crystal	symmetry	method	energy of formation [eV/atom]
LaNi4Cd	F-43m	r2SCAN	-0.22